Simulation summary

orthorhombic FH2MgN (space group Pmm2, no. 25) was studied in r2SCAN, where its calculated smallest direct gap equals 4.22 eV.
orthorhombic AgAuLi2O2 (space group Fmmm, no. 69) was studied in HSEsol, where its calculated smallest direct gap equals 2.94 eV, its ρ equals 7.50 g/cm3 and its E_compound − E_competing phases equals 84 meV atom⁻¹.
CuGe2N3 (space group Cmc21) was studied in HSE06, where its calculated smallest direct gap equals 1.69 eV and its calculated fundamental gap including spin–orbit effects equals 1.48 eV.
Within r2SCANh, monoclinic BiNaNiO6Te (space group P2_1, no. 4) is found to have a calculated smallest direct gap of 3.83 eV, a ρ of 7.23 g/cm3 and an E_compound − E_competing phases of 45 meV atom⁻¹.
monoclinic HfPdS6Ti2 (space group Cm, no. 8) was studied in r2SCAN, where its calculated smallest direct gap equals 0.69 eV.
Within HSE06, monoclinic GeNaNbO5 (space group P2_1/c, no. 14) is found to have a calculated smallest direct gap of 4.88 eV.
monoclinic hafnium titanate (space group P2/c, no. 13) was studied in r2SCAN+U, where its calculated smallest direct gap equals 3.82 eV.
CoGa(BO3)2 (space group R-3) was studied in HSE06, where its calculated smallest direct gap equals 4.33 eV.
Within HSE06, tetragonal Cu2MgSiTe4 (space group I-42m, no. 121) is found to have a calculated smallest direct gap of 1.65 eV and a calculated fundamental gap including spin–orbit effects of 1.35 eV.
SrLaAlTiO6 (space group P4mm) was studied in HSE06, where its calculated smallest direct gap equals 3.56 eV and its calculated fundamental gap including spin–orbit effects equals 3.24 eV.
Within HSE06+D3, InSnI3 (space group R-3) is found to have a calculated smallest direct gap of 1.60 eV and a ρ of 4.84 g/cm3.
rhombohedral CaFeO12P3Ti (space group R3c, no. 161) was studied in HSE06, where its calculated smallest direct gap equals 4.07 eV, its ρ equals 3.10 g/cm3 and its E_compound − E_competing phases equals -5 meV atom⁻¹.
Within HSE06, monoclinic HgIn4MgSe8 (space group Pm, no. 6) is found to have a calculated smallest direct gap of 0.80 eV and a calculated fundamental gap including spin–orbit effects of 0.73 eV.
monoclinic AlGaSe3 (space group Cc, no. 9) was studied in r2SCAN+rVV10, where its calculated smallest direct gap equals 1.61 eV.
In2Ti2O7 (space group Fd-3m) was studied in PBEsol, where its calculated smallest direct gap equals 0.64 eV.
claudetite I (arsenic(III) oxide) was studied in HSE06, where its calculated smallest direct gap equals 5.27 eV. As measured, it has a band gap of 4.0 eV (monoclinic).
Within HSE06, BaCdSiSe4 (space group Ama2) is found to have a calculated smallest direct gap of 3.05 eV and a calculated fundamental gap including spin–orbit effects of 3.02 eV.
orthorhombic CaO4Ti2 (space group Cmcm, no. 63) was studied in r2SCAN+U, where its calculated smallest direct gap equals 1.26 eV.
orthorhombic AlAs2In (space group Pna2_1, no. 33) was studied in HSE06, where its calculated smallest direct gap equals 1.61 eV and its calculated fundamental gap including spin–orbit effects equals 1.50 eV.
rhombohedral As2Ca2SZn2 (space group R-3m, no. 166) was studied in HSE06, where its calculated smallest direct gap equals 1.76 eV.
Within HSE06, rhombohedral yttrium borate (space group R-3c, no. 167) is found to have a calculated smallest direct gap of 7.06 eV, a ρ of 4.14 g/cm3 and an E_compound − E_competing phases of 35 meV atom⁻¹.
Within HSE06, monoclinic H2MoN3ORe (space group Pm, no. 6) is found to have a calculated smallest direct gap of 2.71 eV.
Within HSE06, Rb3K3Sn2O3I4 (space group P-3m1) is found to have a calculated smallest direct gap of 3.36 eV and a calculated fundamental gap including spin–orbit effects of 3.23 eV.
Within HSE06, triclinic Na13Nb4O17 (space group P-1, no. 2) is found to have a calculated smallest direct gap of 2.98 eV.
Within HSE06, triclinic Sm3Sc(HO2)(SeO4)4(OH)3·4H2O (space group P1, no. 1) (remark: 4f levels left out) is found to have a calculated smallest direct gap of 4.88 eV and a calculated fundamental gap including spin–orbit effects of 4.80 eV.
Within HSE06, orthorhombic InS3TlU (space group Cmcm, no. 63) is found to have a calculated smallest direct gap of 0.90 eV.
Within HSE06, spinel magnesium indium sulfide is found to have a calculated smallest direct gap of 2.75 eV.
Within HSE06, Li2NbF6 (space group P-31m) is found to have a calculated smallest direct gap of 2.28 eV.
Within HSE06, monoclinic Al2Hg3Li2Mg2S9 (space group Cm, no. 8) is found to have a calculated smallest direct gap of 2.89 eV.
rhombohedral Mg32S6Se25Te (space group R3m, no. 160) was studied in HSE06, where its calculated smallest direct gap equals 2.58 eV.
monoclinic Ag2HgSSnTe3 (space group Cm, no. 8) was studied in HSE06, where its calculated smallest direct gap equals 0.53 eV.
Within HSE06, monoclinic F8Ge2Hf (space group C2/m, no. 12) is found to have a calculated smallest direct gap of 6.21 eV.